Calculated properties

Formula; Space group; Functional; Result
TiRe; Pm-3m, cubic; r²SCAN; "imaginary part of the interband dielectric function at 3 eV 18; imaginary part of the interband dielectric function at 5 eV 15"
LaFe2B2; I4/mmm; r²SCAN; "imaginary part of the interband dielectric function at 3 eV 15; imaginary part of the interband dielectric function at 5 eV 7.1"
Dy2Pd2Cd; P4/mbm, tetragonal; r²SCAN; "imaginary part of the interband dielectric function at 0.5 eV 92; imaginary part of the interband dielectric function at 0.75 eV 61; imaginary part of the interband dielectric function at 1 eV 37; imaginary part of the interband dielectric function at 1.25 eV 22; imaginary part of the interband dielectric function at 1.5 eV 19; imaginary part of the interband dielectric function at 2 eV 11"
MgPd4Bi; C2/m, monoclinic; r²SCAN; "imaginary part of the interband dielectric function at 3 eV 9.9; imaginary part of the interband dielectric function at 5 eV 5.7"
Mg3Ga3Sn; P6_3/m, hexagonal; r²SCAN; "imaginary part of the interband dielectric function at 3 eV 9.3; imaginary part of the interband dielectric function at 5 eV 1.9"
Ca3Cu4Si4; Immm, orthorhombic; r²SCAN; "imaginary part of the interband dielectric function at 3 eV 7.4; imaginary part of the interband dielectric function at 5 eV 7.5"
Sr2ScPd4Sb3; P-4m2, tetragonal; r²SCAN; "imaginary part of the interband dielectric function at 3 eV 9.8; imaginary part of the interband dielectric function at 5 eV 6.7"
Zr5Sb4; P6_3/mcm, hexagonal; r²SCAN; "imaginary part of the interband dielectric function at 0.5 eV 47; imaginary part of the interband dielectric function at 0.75 eV 54; imaginary part of the interband dielectric function at 1 eV 45; imaginary part of the interband dielectric function at 1.25 eV 34; imaginary part of the interband dielectric function at 1.5 eV 28; imaginary part of the interband dielectric function at 2 eV 14"
LaYPd2As2; P-3m1; r²SCAN; "imaginary part of the interband dielectric function at 3 eV 11; imaginary part of the interband dielectric function at 5 eV 8.0"
ordered ScMg0.2Zn0.8; P4/mmm, tetragonal; r²SCAN; "imaginary part of the interband dielectric function at 3 eV 9.9; imaginary part of the interband dielectric function at 5 eV 7.7"
Zr4Rh3Pd; Pm, monoclinic; r²SCAN; "imaginary part of the interband dielectric function at 0.5 eV 62; imaginary part of the interband dielectric function at 0.75 eV 46; imaginary part of the interband dielectric function at 1 eV 36; imaginary part of the interband dielectric function at 1.25 eV 26; imaginary part of the interband dielectric function at 1.5 eV 24; imaginary part of the interband dielectric function at 2 eV 20"
Sr3Ni4Al2; C2/m, monoclinic; r²SCAN; "imaginary part of the interband dielectric function at 3 eV 7.9; imaginary part of the interband dielectric function at 5 eV 3.1"
LaNiIn; P-62m, hexagonal; r²SCAN; "imaginary part of the interband dielectric function at 3 eV 12; imaginary part of the interband dielectric function at 5 eV 5.0"
La3Rh2; P-3m1; r²SCAN; "imaginary part of the interband dielectric function at 3 eV 16; imaginary part of the interband dielectric function at 5 eV 7.1"
Mg6RhSb2; P-62m; r²SCAN; "imaginary part of the interband dielectric function at 0.5 eV 51; imaginary part of the interband dielectric function at 0.75 eV 31; imaginary part of the interband dielectric function at 1 eV 15; imaginary part of the interband dielectric function at 1.25 eV 12; imaginary part of the interband dielectric function at 1.5 eV 14; imaginary part of the interband dielectric function at 2 eV 14"
GdPdCd; P-62m, hexagonal; r²SCAN; "imaginary part of the interband dielectric function at 3 eV 10; imaginary part of the interband dielectric function at 5 eV 6.8"
Sr2CuAu3Ge4; P-4m2, tetragonal; r²SCAN; "imaginary part of the interband dielectric function at 0.5 eV 75; imaginary part of the interband dielectric function at 0.75 eV 35; imaginary part of the interband dielectric function at 1 eV 25; imaginary part of the interband dielectric function at 1.25 eV 22; imaginary part of the interband dielectric function at 1.5 eV 14; imaginary part of the interband dielectric function at 2 eV 8.8"
Ca2CoAuN; P4/mmm, tetragonal; r²SCAN; "imaginary part of the interband dielectric function at 3 eV 7.8; imaginary part of the interband dielectric function at 5 eV 4.8"
MgZr9In2; P4/mmm, tetragonal; r²SCAN; "imaginary part of the interband dielectric function at 3 eV 16; imaginary part of the interband dielectric function at 5 eV 5.3"
In5Bi; C2/m, monoclinic; r²SCAN; "imaginary part of the interband dielectric function at 0.5 eV 130; imaginary part of the interband dielectric function at 0.75 eV 67; imaginary part of the interband dielectric function at 1 eV 51; imaginary part of the interband dielectric function at 1.25 eV 41; imaginary part of the interband dielectric function at 1.5 eV 34; imaginary part of the interband dielectric function at 2 eV 25"
Ce2AmBi3; P-3m1; r2SCAN+rVV10; "imaginary part of the interband dielectric function at 3 eV 11; imaginary part of the interband dielectric function at 5 eV 10"
Sc6Ge2SbTe3; C2/m, monoclinic; r²SCAN; "imaginary part of the interband dielectric function at 0.5 eV 0.65; imaginary part of the interband dielectric function at 0.75 eV 2.3; imaginary part of the interband dielectric function at 1 eV 7.2; imaginary part of the interband dielectric function at 1.25 eV 12; imaginary part of the interband dielectric function at 1.5 eV 16; imaginary part of the interband dielectric function at 2 eV 13"
TlNiAtO6; P312; r2SCAN+U; "imaginary part of the interband dielectric function at 0.5 eV 1.2; imaginary part of the interband dielectric function at 0.75 eV 0.81; imaginary part of the interband dielectric function at 1 eV 1.2; imaginary part of the interband dielectric function at 1.25 eV 2.3; imaginary part of the interband dielectric function at 1.5 eV 2.7; imaginary part of the interband dielectric function at 2 eV 2.8"
Y2NiAu3Al4; P-4m2, tetragonal; r²SCAN; "imaginary part of the interband dielectric function at 3 eV 8.3; imaginary part of the interband dielectric function at 5 eV 6.9"